Simulation summary

cyclic CH(CH$_2$CH$_3$)CH$_2$CH$_2$CH$_2$CH$_2$ adsorbed on Al-terminated Ni$_2$Al$_3$(10$\bar{1}$1); optB88-vdW//rev-vdW-DF2 (remark: the same calculation in rev-vdW-DF2 missed its lab check on binding energies); Gibbs adsorption energy within the harmonic approximation at 200 °C and 10 Pa: 0.53 eV; Gibbs adsorption energy within the harmonic approximation at 300 °C and 10 Pa: 0.78 eV; Gibbs adsorption energy within the harmonic approximation at 400 °C and 10 Pa: 1.02 eV
Ni(CH$_3$N(CH$_3$)CH$_2$CHN(CH$_3$)CH$_3$) adspecies on the Al-terminated (100) surface of NiAl; rev-vdW-DF2; Bader charge on the adsorbate (net): -2.23 e; ΔΦ (after minus before adsorption) at one adsorbate per 1.0 nm²: -1.42 eV; ω$_{max}$ of the adsorbate (harmonic): 3039 1/cm
hydroxylated wurtzite ZnO(0001), with 5.6 bridging OH per nm², surface O atom (bonded to H and Zn, and to Sn of the adsorbate; 0.7 Å above the adsorbate-free surface's top heavy atom) beside the adsorbed product of the step O-H* + Sn(OMe)4 → O-Sn(OMe)3* + MeOH, coverage 0.92 per nm²; r²SCAN+rVV10 (remark: the slab has an unscreened polarization field; the product may have lower forms); O-H bond distance: 0.97 angstrom; O-Zn bond distance: 2.04 angstrom; bond length between surface O and adsorbate Sn: 2.09 angstrom
HfZrO4 (Pc), Mg on Hf's site next to a vacancy of O, polar orthorhombic phase, Hf and Zr in alternate (001) planes, charge +1, spin 1/2, on the O site with 2 Hf and 1 Zr at a mean 2.11 Å, about C1 symmetry, nucleus: O with 1 Mg at 2.06 Å, 2 Zr at 2.10 to 2.23 Å and 1 Hf at 2.21 Å, 2.84 Å from the atom with the most spin; DD-PBE0 on HSE06 geometries (remark: this charge is never the stable one); ¹⁷O isotropic hyperfine coupling constant: -3.97 MHz; uniaxial hyperfine constant b of the oxygen-17 nucleus (A∥ = a + 2b): -4.05 MHz; ¹⁷O C$_Q$: 1.11 MHz; spin density integrated over the atom's Voronoi cell: 0.022 electrons
thermal ALD of copper on Cu(111) from Cu(acac)(P(CH$_3$)$_3$) then (CH$_3$)$_3$CNH$_2$, doses: 10 Pa for 2 s then 100 Pa for 10 s, with 5 s purges, acac: acetylacetonate; a mean-field microkinetic model on optB88-vdW//rev-vdW-DF2 (worse than guessing on published processes) (remark: this model missed its lab check; the model has no sink for the precursor's carbon, so any that stays limits growth; no growth of Cu, with solid C favoured; that may be false, as this functional puts deposition too far uphill; a gap in growth may be false, as a full layer can jam in the model); net growth per cycle (GPC) of Cu at 400 °C: 0.00 atoms/nm²
interstitial O near the interface of SiO$_2$ on the polar faces of Al$_{0.25}$Ga$_{0.75}$N, 0.4 Å into the amorphous SiO2 from interface 2, the N face, (000-1), of Al0.25Ga0.75N against SiO2, bonded to 1 N + 1 Si at charge +1, bonded to 1 Al + 1 Ga + 1 Si at charge -2; hybrid DFT (HSE06) (remark: one site in one model; a metastable level; this method missed its lab check); thermodynamic charge-state transition energy (0/-1) from the valence band top of Al$_{0.25}$Ga$_{0.75}$N: 3.60 eV; energy from the 0/-1 defect transition level up to the Al$_{0.25}$Ga$_{0.75}$N CBM: 0.12 eV; (0/-1) charge transition level above the VBM of amorphous SiO$_2$: 4.47 eV; (0/-1) charge transition level below the CBM of amorphous SiO$_2$: 3.01 eV
scission of the B–O bond in the borosilicate glass model cluster B(OH)$_2$-OSi(OH)$_3$ by aqueous HF$_2$⁻, 1 further explicit water, etchant at 1 mol/L, associative path; PBE0-D3(BJ)/SMD//B3LYP-D4 (remark: this method missed its lab check; the change with temperature is unreliable; with so few waters the barrier may be far off); log10 of the reaction rate per bond in 1/s from the Eyring equation at 80 °C with 1 M etchant: 4.2
B1-phase AlN with Ga occupying 4.17% and Gd occupying 4.17% of cation sites, stress-free, one quasi-random Al44Ga2Gd2N48 cell; r²SCAN+rVV10; ECN(N): 5.8; mean bond length of nitrogen atoms: 2.040 angstrom
cleavage of the Si–O bond by HF in water for the SiF$_3$-OSiH$_3$ cluster model of SiO$_2$, 1 further explicit water, etchant at 1 mol/L, associative path; ωB97M-V/C-PCM//B3LYP-D4 (remark: this method missed its lab check); G$_{rel}$ of the reactant complex (RC) at 25 °C, with the infinitely separated reactants set to zero: 24.6 kJ mol⁻¹; G(TS1) − G(separated reactants) for Si–F bond formation with H transfer at 25 °C: 44.4 kJ mol⁻¹; G(first intermediate, adduct) − G(separated reactants) at 25 °C: 46.6 kJ mol⁻¹; relative Gibbs energy of TS2 (hydrogen transfer, 25 °C, separated reactants as zero): 82.8 kJ mol⁻¹; Gibbs free energy change from the separated reactants to the product complex at 25 °C: 26.9 kJ mol⁻¹
α-cristobalite SiO2(101) with 4.9 OCH3 per nm², one impact of a neutral 25 eV Ar atom, incident along the normal, on a line that passes 2.00 Å from H 1.9 Å above the top and 1.51 Å from H 0.6 Å above the top, slab at 0 K, depths below the host's highest atom, negative above it; r²SCAN molecular dynamics (remark: one trajectory, not a mean); distance between the projectile and the closest atom at time 37.5 fs: 2.04 angstrom; distance between the projectile and the closest atom at time 44 fs: 2.16 angstrom; distance between the projectile and the closest atom at time 66.1 fs: 2.19 angstrom; distance between the projectile and the closest atom at time 93 fs: 1.96 angstrom; distance between the projectile and the closest atom at time 103.2 fs: 1.94 angstrom; distance between the projectile and the closest atom at time 171.6 fs: 2.55 angstrom
S-substituted BP (F-43m, 1.56% S occupancy on the P site, 6.7×10²⁰ cm⁻³), periodic array of neutral dopants, at the undoped r2SCAN lattice, no spin-orbit coupling; HSE06 on r²SCAN geometries (remark: not checked against measurements); E$_F$ relative to the CB edge (undoped host, rigid bands, equal number of added electrons): 0.200 eV; D(E$_F$) for rigid bands of the pure host at matched electron density: 5.2e+21 per eV per cm³
Ca and Si co-doped wurtzite GaN (16.7% and 16.7% of cation sites, respectively), (0001) film at +2% biaxial strain, one quasi-random Ga32Ca8Si8N48 cell, lowest unconstrained path found for polarization reversal in 48 formula units; HSE06 on r²SCAN+rVV10 geometries (remark: not checked against measurements); energy barrier to polarisation reversal, ΔE$_b$: 75.7 meV per formula unit